r²SCAN predicts that Mg2PdO4 [Cmmm, No. 65] has a low-frequency dielectric constant of 8.8.
r2SCAN+rVV10 and r2SCAN predicts that InSbS3 [Pnma] has an electron Fröhlich coupling constant of 1.48, a polaron binding energy E_pol (electron) of 39 meV, an effective mass of the electron polaron of 0.68 m0 and an effective LO phonon energy ħω_LO of 26 meV.